Within DFT (PBEsol), orthorhombic In2AlBAs4 (space group Amm2) (remark: without LO-TO splitting) is found to have a maximum zone-center phonon frequency (no LO-TO splitting) of 528 cm⁻¹.